First-principles data

Crystal & Symmetry & Case & Method & Remark & Static relative permittivity & measured \\
\hline
CaZrSn₂O₇ & C2, no. 5 & - & r2SCAN meta-GGA & - & 11.4 & - \\
AgCuSc₂Se₄ & I4̄2m, no. 121 & -0.75% uniaxial strain along [001] & r2SCAN meta-GGA & - & 10.0 & - \\
Cs₂AsCl₅ & I4mm, no. 107 & on the lattice of Fr2AsCl5 & r2SCAN meta-GGA & - & 7.0 & - \\
OsSi₄Sb₄ & P1, no. 1 & - & r2SCAN meta-GGA & doubtful & 20.9 & - \\
ScAsO₃ & R3m, no. 160 & on the lattice of YAsO3 & r2SCAN meta-GGA & doubtful: two programs disagree under PBEsol & 30.4 & - \\
TiAs₂O₆Br₂ & P3̄, no. 147 & - & r2SCAN+D3(BJ) & - & 15.4 & - \\
Cu2AlGaTe4 & I-4 & - & r2SCAN meta-GGA & doubtful & 11.8 & - \\
CdSiF₆ & Fm3̄m, no. 225 & - & AM05 & - & 4.8 & - \\
Al₅P₂As₂Sb & Imm2, no. 44 & - & DFT (PBEsol) & doubtful & 11.8 & - \\
CuAgB₂S₂Se₂ & C2, no. 5 & +1.6% biaxial strain in the (010) plane & r2SCAN meta-GGA & - & 10.2 & - \\
Sr₄CaCdO₆ & C2/m, no. 12 & - & DFT (PBEsol) & - & 19.4 & - \\
K₂PF₅ & I4mm, no. 107 & - & r2SCAN meta-GGA & - & 7.5 & - \\
MgBe₄S₂Se₃ & Imm2, no. 44 & on the lattice of CdBe4S2Se3 & DFT (PBEsol) & - & 8.3 & - \\
wurtzite-stannite MgCu₂SiS₄ & - & +1% biaxial strain in the (001) plane & r2SCAN meta-GGA & - & 8.1 & - \\
SrTlClBr₂ & P2₁/m, no. 11 & - & DFT (PBEsol) & - & 9.4 & - \\
Mg2Cd3Se5 & I-4m2 & +0.5% biaxial strain in the (001) plane & DFT (PBEsol) & doubtful & 9.3 & - \\
Mg₂SiO₄ & Fd3̄m, no. 227 & +3% biaxial strain in the (110) plane & r2SCAN meta-GGA & - & 8.5 & unstrained Mg2SiO4 (forsterite, Pnma): static permittivity = 6.2 (298 K) \\
CsHS & R3m & - & DFT (PBEsol) & - & 6.9 & - \\
BaCaMo₂O₈ & I4̄, no. 82 & - & DFT (PBEsol) & - & 12.8 & - \\
ceria (CeO₂) & Fm3̄m, no. 225 & - & r2SCAN+D3(BJ) & - & 27.8 & static permittivity = 21.2 \\
KRb₂P & Fm3̄m, no. 225 & - & DFT (PBEsol) & doubtful & 27.0 & - \\
CsKOsO₄ & I4̄, no. 82 & on the lattice of CsRbOsO4 & DFT (PBEsol) & - & 5.7 & - \\
Y₂SiMoO₈ & I4̄, no. 82 & - & r2SCAN meta-GGA & - & 15.6 & - \\
Na₂BaSnO₄ & I4̄2m, no. 121 & - & r2SCAN meta-GGA & - & 12.4 & - \\